Simulation summary

TiVB4 [Immm]
functional: HSE06 hybrid DFT
theoretical bandgap energy: 0.0 eV